a LiF(100)/AlP(100) stack was studied in r2SCAN+rVV10 with HSE06 band edges, where its valence band offset (LiF relative to AlP) equals -5.56 eV and its conduction band offset (LiF relative to AlP) equals 4.02 eV.